DFT results

Lu2OCl [P-3m1, #164] was studied in r2SCAN+rVV10, where its calculated minimum vertical gap between the valence and conduction bands equals 0.53 eV.
NaAuTe4 [P2_1/c, #14] was studied in r2SCAN+rVV10, where its V/N equals 31.0 Å³ per atom.
ReMnB [Pnma, #62] was studied in PBE, where its formation enthalpy equals -0.28 eV/atom.
MgMnBi2 [P-3m1, #164] was studied in r²SCAN, where its crystal density equals 7.96 g/cc, its atomization energy per atom equals 2.48 eV/atom and its DOS at E_F equals 0.392 per eV per atom.
ZnBeSe2 [I-42d, #122] was studied in r2SCANh, where its calculated E_g equals 3.71 eV.
ScIr3B [Pm-3m, #221] was studied in PBE, where its calculated E_g equals 0.00 eV.
Within r²SCAN, SrHg(CO3)2 [P21/c] is found to have a formation enthalpy of -1.75 eV/atom.
LiMo2N3 [P6_3/mmc, #194] was studied in r²SCAN, where its net magnetic moment μ equals 0.00 μB/atom.
Rb2AuBr [Fm-3m, #225] was studied in r2SCAN+rVV10, where its formation enthalpy equals -1.09 eV/atom.
Within HSE06+D3, Pt4S3Br2 [I-4m2, #119] is found to have a V/N of 20.3 Å³ per atom.
Within r²SCAN, OsSbAs [P2/m] is found to have a net magnetic moment μ of 0.00 μB/atom.
Within r²SCAN, CsAlTi2O6 [Immm, #71] is found to have a V/N of 14.2 Å³ per atom.
CeCo2Ni2Si [Cccm, #66] was studied in r²SCAN, where its V/N equals 13.6 Å³ per atom.
Within HSE06, Tl3Hf2Br9 [P63/m] is found to have a calculated E_g of 1.35 eV.
Zr3W2Ir3 [P6_3/mcm, #193] was studied in PBE, where its V/N equals 18.1 Å³ per atom.
TlSrF3 [P4/nmm, #129] was studied in an optimally tuned hybrid (PBE-based), where its tuned fraction of short-range exact exchange equals 37.2 % and its spread of the WF selected for tuning equals 3.05 Å².
MnTiO3 [R3c] was studied in r²SCAN, where its crystal density equals 4.70 g/cc, its signed distance to the hull of all other phases (positive above) equals 37 meV per atom and its atomization energy per atom equals 6.08 eV/atom. In experiments on it, the density is 4.68 g/cm³ (LiNbO3 structure (MnTiO3-II)).
LiCaP7 [P2_13, #198] was studied in r2SCANh, where its calculated minimum vertical gap between the valence and conduction bands equals 3.38 eV, its crystal density equals 2.03 g/cc and its signed distance to the hull of all other phases (positive above) equals 2 meV per atom.
scheelite-type RbRuO4 was studied in r²SCAN, where its net magnetic moment μ equals 0.00 μB/atom.
Ce2OBr [I-4m2, #119] was studied in HSE06, where its calculated E_g equals 0.00 eV.
Within r²SCAN, SrNi3Ir2Sb3 [Cmcm, #63] is found to have a V/N of 18.9 Å³ per atom.
SrAuTeF [Cmme, #67] was studied in r2SCAN+rVV10, where its calculated minimum vertical gap between the valence and conduction bands equals 1.64 eV.
Mg6Sn2Ge [P-3m1, #164] was studied in r²SCAN, where its formation enthalpy equals -0.28 eV/atom.
Within rev-vdW-DF2, In2ZrBr6 [Fm-3m, #225] is found to have a crystal density of 4.64 g/cc and a signed distance to the hull of all other phases (positive above) of 20 meV per atom.